formula	space group	functional	remark	near-Fermi-level density of states (DOS, window half-width ≈ 0.4 eV) [states/eV per atom]
C5 Ge2 Si5	P3m1, #156	GFN1-xTB (tight binding)	doubtful: it relaxed to a cell whose proportions differ from the given one's by over 8%	0.239